Calculated properties

- a-InGaZnO4 (cooling rate 270 K/ps), O atom (bonded to 1 In and 3 Zn; 2.57 Å from the defect) at an O vacancy (charge 0; the missing O was bonded to 2 In and 1 Zn; nearest metals Zn at 1.7 Å, In at 1.9 Å, In at 2.4 Å, Zn at 2.9 Å and Zn at 3.1 Å): r²SCAN (remark: not checked against measurements; a learned potential made the glass; with the core hole its sign may differ) O 1s binding energy shift without final-state effects, relative to the O average in the defect-free film 0.43 eV, O 1s binding energy shift in the initial-state approximation, relative to the same atom without the defect 0.47 eV